Formula & Symmetry & Case & Method & Remark & Result \\
\hline
ordered Sc0.125Al0.875N & Cm, monoclinic & interstitial Fe (Fe_i), an ordered alloy, with the pure elements as reservoirs & r2SCAN with HSE06 band edges & a lower state may be missing; not checked against measurements & E_form (E_F at midgap) 4.62 eV; equilibrium charge state for a mid-gap Fermi level 1 e \\
gaseous CoF3 & - & name: cobalt trifluoride & binary-encounter-Bethe (BEB) theory on Hartree-Fock orbitals with an ωB97M-V threshold & not checked against measurements; Hartree-Fock's electronic state may differ from DFT's & total electron-impact ionization cross section at 200 eV 5.12 Å²; total electron-impact ionization cross section at 500 eV 3.59 Å²; total electron-impact ionization cross section at 1000 eV 2.35 Å² \\
beta-Ga2O3 & C2/m, monoclinic & Cr incorporated on the Ga sublattice (Cr_Ga), charge 0, spin 3/2, on the Ga site with 6 O at a mean 2.00 Å, about Cs symmetry, nucleus: Ga with 4 O at 1.83 to 1.87 Å, 3.34 Å from the atom with the most spin, mean of 2 alike & PBEsol on HSE06 geometries & the isotropic part lacks core polarization & isotropic hf interaction constant a of ⁶⁹Ga 13.1 MHz; anisotropic part (A∥ − a_iso)/2 of the ⁶⁹Ga hyperfine interaction 0.82 MHz \\
amorphous oxide with a metal composition of In:Ga:Zn = 10:1:1 & - & In atom (with a share of the trapped electrons; neighbours O at 2.16, 2.19, 2.22, 2.25 and 2.43 Å; nearest metal In at 3.01 Å; 2.09 Å from the defect) at an O vacancy (charge 0; the missing O was bonded to 3 In; nearest metals In at 1.4 Å, In at 2.1 Å, In at 2.2 Å, In at 3.2 Å and In at 3.6 Å) & HSE06 on r2SCAN geometries & such values missed their lab check, which had only other elements; a learned potential made the glass & nuclear quadrupole interaction constant C_Q(¹¹⁵In) 153 MHz; asymmetry parameter η of the electric field gradient tensor 0.85 \\
amorphous oxide with a metal composition of In:Ga:Zn = 1:2:1 & - & O atom (neighbours Ga at 1.83 Å (which has 4 O), Ga at 1.85 Å (3 O), Zn at 2.04 Å (4 O); 2.93 Å from the defect) at an O vacancy (charge +1; the missing O was bonded to 1 In and 2 Ga; nearest metals Ga at 1.8 Å, Ga at 2.3 Å, In at 3.3 Å, In at 3.3 Å and Ga at 3.5 Å) & HSE06 on r2SCAN geometries & a learned potential made the glass; this form is never the stable one in HSE06 & N_s↑ − N_s↓ in the atom's PAW sphere 0.005 electrons; p-orbital spin population in the atom's PAW sphere 0.048 electrons \\
zinc-blende ZnS(110) slab bearing two intact H2S, one SH and one H for every three surface Zn atoms & - & band of the torsion of SH2 bonded to Zn (2 modes per cell), 1.2 nm² cell & GGA-PBEsol & not checked against measurements & absolute IR intensity A per cell (E-field perpendicular to the surface) 3.8 km/mol \\
Cl-terminated m-HfO2(-111) (9.2 Cl nm⁻²) & - & reaction Hf* + 4 Cl* + Hhfac(g) → Hf vacancy + HfCl3(hfac)(g) + HCl(g) at a top Hf atom (originally bonded to 4 O and 3 Cl), 1.31 nm² cell & ωB97M-V//r2SCAN+rVV10 & r2SCAN+rVV10 missed its lab check on which materials etch; includes the strain of a crowded layer; may include a rearrangement of the surface & overall reaction energy per atom removed 1.49 eV \\
amorphous oxide with a metal composition of In:Ga:Zn = 2:1:2 & - & Ga atom (bonded to 4 O at 1.79 to 1.87 Å) (the lower in coupling of 2 such), defect-free, quenched sample 4 & r2SCAN with semicore states & such values missed their lab check; a learned potential made the glass & ⁷¹Ga NMR quadrupolar coupling parameter C_Q -23.5 MHz \\